Simulation summary

Task: estimate the PBEsol result for LiNa2AgO2 (space group C2/c) (remark: doubtful: it includes the strain energy of another functional's geometry).
Answer: heat of formation -1.0 eV atom⁻¹

Q: What does PBEsol give for TaNb3O10 (space group Pm)?
A: The heat of formation is -2.7 eV atom⁻¹.

Q: What does r2SCAN give for Sb₈S₆TeSe₅ (space group Pm, #6) (remark: doubtful: it includes the strain energy of another functional's geometry)?
A: The heat of formation is -0.3 eV atom⁻¹.

Task: estimate the r2SCAN+rVV10 result for GaIn₂SeS₃ (space group P3m1, #156) (remark: doubtful: it includes the strain energy of another functional's geometry).
Answer: heat of formation -0.6 eV atom⁻¹

Task: estimate the PBE result for Nb₄ZrHf₃N₈ (space group P6̄m2, #187) (remark: doubtful: it includes the strain energy of another functional's geometry).
Answer: heat of formation -1.4 eV atom⁻¹

Task: estimate the PET-OMat-S (machine-learned potential) result for NiCu (space group P4/mmm, #123).
Answer: heat of formation 0.0 eV atom⁻¹

Q: What does RPBE give for L12 Zn₃Ti (space group Pm3̄m, #221) (remark: doubtful: it includes the strain energy of another functional's geometry)?
A: The heat of formation is -0.2 eV atom⁻¹.

Q: What does PBE+D3(BJ) give for Al₄B₄N₄As₃P (space group P6̄m2, #187)?
A: The heat of formation is -0.2 eV atom⁻¹.

Q: What does LDA give for α-quartz GeO₂ (space group P3₂21, #154)?
A: The heat of formation is -1.8 eV atom⁻¹.
In experiments on it, the formation enthalpy is -131.7 kcal/mol (quartz type).

Q: What does PBE give for CdCs₂Cl₂F₂ (space group I4/mmm, #139)?
A: The heat of formation is -2.0 eV atom⁻¹.

Q: What does SevenNet-0 (machine-learned potential) give for AgNaH₂F₄ (space group C2/m, #12)?
A: The heat of formation is -1.8 eV atom⁻¹.

Q: What does MACE-MPA-0 (machine-learned potential) give for Ta₂NaO₆ (space group Fd3̄m, #227)?
A: The heat of formation is -2.6 eV atom⁻¹.

Q: What does PBEsol give for MnFe (space group P4/mmm, #123) (remark: doubtful)?
A: The heat of formation is 0.0 eV atom⁻¹.

Task: estimate the PBEsol result for Al₂GaInO₆ (space group Cm, #8).
Answer: heat of formation -2.5 eV atom⁻¹

Q: What does revTPSS give for Cs2PdHgI3Cl3 (space group Fmm2) (remark: doubtful: it includes the strain energy of another functional's geometry)?
A: The heat of formation is -1.0 eV atom⁻¹.

Q: What does PBE give for 1T'-TaTe2 (space group C2/m) (remark: doubtful: it includes the strain energy of another functional's geometry)?
A: The heat of formation is -0.3 eV atom⁻¹.